Calculated properties

Within r2SCAN, wurtzite aluminum arsenide(11-20) (4.0 Å film) is found to have an ionization energy of 5.96 eV. In experiments on AlAs (F-43m), the ionisation energy is 6 eV.